Computed values

* Ga₁₅Si₂N₁₅ (R3m): r2SCAN ΔEf -0.5 eV per atom
* NaSiTe2 (P-1): r2SCAN+rVV10 ΔEf -0.5 eV per atom
* Ti-Nb-Os-Au compound Ti₂NbOs₂Au₂ (I4/mmm): r2SCAN ΔEf -0.4 eV per atom
* NiAu₃₁Tl₁₅GeAs₄P₂₈ (Pm): r2SCAN ΔEf -0.2 eV per atom
* thallium zinc telluride (Tl₂ZnTe₂) (Ibam): r2SCAN+rVV10 ΔEf -0.4 eV per atom
* Ca3PbO4 (I4/mmm): HSE06 ΔEf -2.4 eV per atom
* ThMg34B70 (P6/m): r2SCAN ΔEf -0.2 eV per atom
* BaGdB3C3 (Cmce): r2SCAN ΔEf -0.4 eV per atom
* V11O17 (R-3m): r2SCAN ΔEf -2.6 eV per atom
* calcium bismuth selenide (CaBi₂Se₄) (Imma): r2SCAN ΔEf -0.9 eV per atom
* Tl2CaS4 (R-3m): HSE06+D3 ΔEf -0.8 eV per atom
* Ge₇SbO₁₅F (P1): HSE06 ΔEf -1.7 eV per atom
* Sc2AsP (Fd-3m): r2SCAN ΔEf -1.6 eV per atom
* Hg₆SiSe₈ (P-42m): r2SCAN+rVV10 ΔEf -0.3 eV per atom
* NaLi₂Tl₃Cu₂In₂S₁₀ (C2): r2SCAN ΔEf -0.7 eV per atom
* Sr₂BN₂Br (R-3m): r2SCAN ΔEf -1.6 eV per atom